Computed values

* Ni2Pt6Ta (C2/m, #12): r2SCAN meta-GGA average volume per atom 14.5 Å3/atom
* VFe2Sn3 (Cmmm): DFT (PBEsol) average volume per atom 18.0 Å3/atom